Simulation summary

Q: What does r2SCAN+rVV10 shifted to the HSE06 gap give for orthorhombic ordered Sn0.5Ge0.5Se (Pmc21)?
A: The static index of refraction (electronic only) is 3.72, the electronic dielectric constant is 13.8, the index of refraction n for 589 nm light is 5.32, the zero-frequency electronic birefringence Δn(0) is 0.137, the Δn at 589 nm is 1.021 and the absorption threshold for vertical transitions at α = 1 μm⁻¹ is 1.52 eV.

Q: What does r2SCAN+U shifted to the HSE06 gap give for orthorhombic Ba2NiF6 (Cmce)?
A: The static index of refraction (electronic only) is 1.51, the electronic dielectric constant is 2.28, the index of refraction n for 589 nm light is 1.52, the zero-frequency electronic birefringence Δn(0) is 0.008, the Δn at 589 nm is 0.008 and the Vd is 74.

Q: What does r2SCAN+U shifted to the HSE06 gap give for triclinic Ca2TiMoO6 (P-1)?
A: The static index of refraction (electronic only) is 2.51, the electronic dielectric constant is 6.29, the zero-frequency electronic birefringence Δn(0) is 0.356, the Δn at 589 nm is 1.803, the absorption threshold for vertical transitions at α = 1 μm⁻¹ is 1.51 eV and the calculated energy difference ΔE (absorption onset minus band gap) is 0.04 eV.

Q: What does r2SCAN shifted to the HSE06 gap give for tetragonal Nb2Ir2InSb (I-42d)?
A: The static index of refraction (electronic only) is 4.27, the electronic dielectric constant is 18.2, the index of refraction n for 589 nm light is 5.85, the zero-frequency electronic birefringence Δn(0) is 0.023, the Δn at 589 nm is 0.257 and the absorption threshold for vertical transitions at α = 1 μm⁻¹ is 1.40 eV.

Task: estimate the r2SCAN+rVV10 shifted to the HSE06 gap result for trigonal CaMg5Sb4 (P-3m1).
Answer: static index of refraction (electronic only) 3.20, electronic dielectric constant 10.2, index of refraction n for 589 nm light 4.01, zero-frequency electronic birefringence Δn(0) 0.113, Δn at 589 nm 0.493 and absorption threshold for vertical transitions at α = 1 μm⁻¹ 2.06 eV

Task: estimate the r2SCAN shifted to the HSE06 gap result for orthorhombic BaCrO4 (Pnma).
Answer: static index of refraction (electronic only) 2.02, electronic dielectric constant 4.10, index of refraction n for 589 nm light 2.09, zero-frequency electronic birefringence Δn(0) 0.042, Δn at 589 nm 0.044 and Vd 21
Experimentally, it has a refractive index of 1.96 (hashemite, at 589 nm, orthorhombic).

Task: estimate the r2SCAN+rVV10 shifted to the HSE06 gap result for triclinic C26H36B10O8 (P-1).
Answer: static index of refraction (electronic only) 1.76, electronic dielectric constant 3.09, index of refraction n for 589 nm light 1.80, zero-frequency electronic birefringence Δn(0) 0.240, Δn at 589 nm 0.272 and Vd 26

Q: What does r2SCAN+rVV10 shifted to the HSE06 gap give for C32H32N2O2 (P-1)?
A: The static index of refraction (electronic only) is 2.00, the electronic dielectric constant is 4.00, the zero-frequency electronic birefringence Δn(0) is 0.922, the Δn at 589 nm is 2.862, the absorption threshold for vertical transitions at α = 1 μm⁻¹ is 2.03 eV and the calculated energy difference ΔE (absorption onset minus band gap) is 0.05 eV.

Q: What does r2SCAN shifted to the HSE06 gap give for cubic CaCu3O4 (Pm-3n)?
A: The static index of refraction (electronic only) is 2.62, the electronic dielectric constant is 6.86, the index of refraction n for 589 nm light is 2.94, the absorption threshold for vertical transitions at α = 1 μm⁻¹ is 2.79 eV, the calculated energy difference ΔE (absorption onset minus band gap) is 0.39 eV and the absorption threshold for vertical transitions at α = 10 μm⁻¹ is 2.87 eV.

Q: What does r2SCAN shifted to the HSE06 gap give for double perovskite Cs2KBiF6?
A: The static index of refraction (electronic only) is 1.55, the electronic dielectric constant is 2.41, the index of refraction n for 589 nm light is 1.57, the Vd is 49, the absorption threshold for vertical transitions at α = 1 μm⁻¹ is 6.48 eV and the calculated energy difference ΔE (absorption onset minus band gap) is 0.17 eV.

Q: What does r2SCAN shifted to the HSE06 gap give for monoclinic Rb2HfO2(OH)2 (C2/m)?
A: The static index of refraction (electronic only) is 1.71, the electronic dielectric constant is 2.94, the index of refraction n for 589 nm light is 1.74, the zero-frequency electronic birefringence Δn(0) is 0.104, the Δn at 589 nm is 0.110 and the Vd is 49.

Task: estimate the r2SCAN+rVV10 shifted to the HSE06 gap result for monoclinic RbNpSnTe3 (P21/m).
Answer: static index of refraction (electronic only) 2.84, electronic dielectric constant 8.06, index of refraction n for 589 nm light 3.54, zero-frequency electronic birefringence Δn(0) 0.619, Δn at 589 nm 1.426 and absorption threshold for vertical transitions at α = 1 μm⁻¹ 1.61 eV

Q: What does r2SCAN+U shifted to the HSE06 gap give for triclinic V4O7F5 (P1)?
A: The static index of refraction (electronic only) is 2.11, the electronic dielectric constant is 4.46, the index of refraction n for 589 nm light is 2.22, the zero-frequency electronic birefringence Δn(0) is 0.417, the Δn at 589 nm is 0.501 and the Vd is 12.

Task: estimate the r2SCAN shifted to the HSE06 gap result for SrUO2(SeO3)2 (P-1).
Answer: static index of refraction (electronic only) 1.83, electronic dielectric constant 3.34, index of refraction n for 589 nm light 1.87, zero-frequency electronic birefringence Δn(0) 0.076, Δn at 589 nm 0.089 and Vd 29

Q: What does r2SCAN+U shifted to the HSE06 gap give for orthorhombic FrNiGaF6 (Imma)?
A: The static index of refraction (electronic only) is 1.53, the electronic dielectric constant is 2.34, the index of refraction n for 589 nm light is 1.54, the zero-frequency electronic birefringence Δn(0) is 0.010, the Δn at 589 nm is 0.010 and the Vd is 79.

Task: estimate the r2SCAN shifted to the HSE06 gap result for Ba3In2TeO9 (P-3m1).
Answer: static index of refraction (electronic only) 2.01, electronic dielectric constant 4.05, index of refraction n for 589 nm light 2.08, zero-frequency electronic birefringence Δn(0) 0.022, Δn at 589 nm 0.041 and absorption threshold for vertical transitions at α = 1 μm⁻¹ 2.67 eV

Q: What does r2SCAN shifted to the HSE06 gap give for triclinic La10Bi8O27 (P1)?
A: The static index of refraction (electronic only) is 2.12, the electronic dielectric constant is 4.49, the index of refraction n for 589 nm light is 2.20, the zero-frequency electronic birefringence Δn(0) is 0.055, the Δn at 589 nm is 0.071 and the absorption threshold for vertical transitions at α = 1 μm⁻¹ is 3.26 eV.

Task: estimate the r2SCAN shifted to the HSE06 gap result for Dy2B4O9 (P-1).
Answer: static index of refraction (electronic only) 1.80, electronic dielectric constant 3.23, index of refraction n for 589 nm light 1.81, zero-frequency electronic birefringence Δn(0) 0.033, Δn at 589 nm 0.033 and Vd 76

Task: estimate the r2SCAN+rVV10 shifted to the HSE06 gap result for orthorhombic C7H14Cl2O3 (Pmn21).
Answer: static index of refraction (electronic only) 1.56, electronic dielectric constant 2.44, index of refraction n for 589 nm light 1.57, zero-frequency electronic birefringence Δn(0) 0.068, Δn at 589 nm 0.072 and Vd 70

Q: What does r2SCAN+rVV10 shifted to the HSE06 gap give for monoclinic RbCeSnSe3 (P21/m)?
A: The static index of refraction (electronic only) is 2.42, the electronic dielectric constant is 5.86, the index of refraction n for 589 nm light is 2.63, the zero-frequency electronic birefringence Δn(0) is 0.373, the Δn at 589 nm is 0.512 and the absorption threshold for vertical transitions at α = 1 μm⁻¹ is 1.71 eV.

Q: What does r2SCAN shifted to the HSE06 gap give for trigonal CdPaTaO6 (P-31c)?
A: The static index of refraction (electronic only) is 2.07, the electronic dielectric constant is 4.30, the index of refraction n for 589 nm light is 2.12, the zero-frequency electronic birefringence Δn(0) is 0.207, the Δn at 589 nm is 0.225 and the Vd is 31.

Q: What does r2SCAN+rVV10 shifted to the HSE06 gap give for orthorhombic CsLiNpS3 (Cmcm)?
A: The static index of refraction (electronic only) is 2.16, the electronic dielectric constant is 4.68, the index of refraction n for 589 nm light is 2.27, the zero-frequency electronic birefringence Δn(0) is 0.186, the Δn at 589 nm is 0.231 and the absorption threshold for vertical transitions at α = 1 μm⁻¹ is 2.91 eV.

Q: What does r2SCAN shifted to the HSE06 gap give for monoclinic Sn3B4O9 (P21/c)?
A: The static index of refraction (electronic only) is 1.91, the electronic dielectric constant is 3.66, the index of refraction n for 589 nm light is 1.97, the zero-frequency electronic birefringence Δn(0) is 0.017, the Δn at 589 nm is 0.023 and the Vd is 22.

Q: What does r2SCAN shifted to the HSE06 gap give for monoclinic NaCoTiSe3 (P21/m)?
A: The static index of refraction (electronic only) is 3.45, the electronic dielectric constant is 11.9, the index of refraction n for 589 nm light is 3.19, the zero-frequency electronic birefringence Δn(0) is 1.013, the Δn at 589 nm is 0.441 and the absorption threshold for vertical transitions at α = 1 μm⁻¹ is 0.97 eV.